Simulation summary

the reaction Rh(CH3)(PF3)2* + H* → Rh(PF3)2* + CH4* on Rh(100) by harmonic transition-state theory on r2SCAN+rVV10//rev-vdW-DF2 (remark: the same calculation in rev-vdW-DF2 missed its lab check on barriers; a ligand is bound by another atom than usual; the barrier may be far too high, as the path may not begin at the reactant's lowest pose) → log10 of the site-normalized backward rate constant in s⁻¹ at unit coverages, 300 °C 4.2
Mo (molybdenum) (space group Im$\bar{3}$m, #229), ordered substitutional alloy with Ta occupying 1/16 of the Mo sites, neutral Mo15Ta cell of symmetry Pm-3m, in tension along [100], other stresses relaxed by PBEsol → σ$_{true}$ at 1% tensile strain 3.87 GPa, σ$_{true}$ at 2.5% tensile strain 9.21 GPa, σ$_{true}$ at 5% tensile strain 17.1 GPa, σ$_{true}$ at 7.5% tensile strain 23.8 GPa, σ$_{true}$ at 10% tensile strain 28.2 GPa, σ$_{true}$ at 12.5% tensile strain 29.9 GPa
amorphous InZnO_x (In/Zn = 1/1), O atom (bonded to 1 In and 2 Zn; 3.67 Å from the defect) at an O vacancy with one H 2.2 Å away (charge -1; as H on metal; the missing O was bonded to 2 In and 1 Zn; the metals nearest to the vacant site are Zn at 1.7 Å, In at 1.7 Å, In at 1.9 Å, Zn at 3.1 Å and Zn at 3.5 Å) by HSE06 on r2SCAN geometries (remark: such values missed their lab check; a learned potential made the glass; it may ionize in a larger cell; metals trap two of the electrons, and in HSE06 such forms are almost never as stable as charge +1) → electric quadrupole coupling constant C_Q of the O-17 nucleus 4.20 MHz
VSi$_{2}$ (vanadium disilicide) (space group P6$_{2}$22, #180), unsupported (10$\bar{1}$1) film with a thickness of 0.41 nm, made, 9 atomic layers, both faces Si-terminated and cut 0.60 Å above the next Si layer by r2SCAN (remark: magnetic here, unlike the bulk, perhaps spuriously) → largest atomic moment, m$_{max}$ 1.36 μ_B, lowest signed atom-resolved magnetic moment (positive along the largest moment) -0.03 μ_B, summed site magnetic moments Σm_i per 11-atom cell 1.66 μ_B
amorphous oxide with a metal composition of In:Ga:Zn = 1:4:1, O atom (bonded to 1 Ga and 2 Zn at 1.78 to 2.02 Å), defect-free, quenched sample 5 by r2SCAN (remark: such values missed their lab check; a learned potential made the glass) → electric quadrupole coupling constant C_Q of the O-17 nucleus 5.24 MHz, asymmetry η$_{Q}$ of the quadrupole coupling tensor 0.81
O$_{2}$ as a molecular interstitial in a low-density model of amorphous InGaZnO$_{4}$ at 5.24 g/cm³, mean over sites beside voids by HISS (remark: a learned potential made the glass; not checked against measurements; only 4 of 8 sites gave a value; it may sooner change its charge at most sites; a lower hop is often missed; one hop doesn't show how mobile it is; the sites that gave a value needn't be typical) → barrier height of the easiest single hop of O$_{2}$ to a new site, charge state 0 2.08 eV
m-zirconium(IV) oxide, substitutional arsenic on the oxygen site, on the O site with 3 Zr neighbours at a mean 2.09 Å, net spin 0 μB at charge +1 and 1 μB at charge 0, in a metastable form at charge +1 by HSE06 (remark: it has rearranged away from the named sites; one charge is never the lowest (negative U); the host also self-traps holes; such values missed their lab check) → emission FWHM at 0 K for hole capture in charge state 0 0.47 eV
hydroxylated β-Ga$_{2}$O$_{3}$(010) surface with 5.8 terminal and 5.8 bridging OH groups per nm², Ga atom (in C2H6GaO; bonded to O and C, and to 2 O of the surface) of the adsorbed product of the step O-GaMe2* + N2O → O-GaMe(OMe)* + N2 (earlier: GaMe3 binds at O-H and loses Me as CH4), coverage 0.73 per nm² by HSE06 ΔSCF on r2SCAN+rVV10 geometries (remark: its lab check passed, but had no case like this; the product may have lower forms) → Ga 2p3/2 binding energy shift relative to the substrate peak 0.50 eV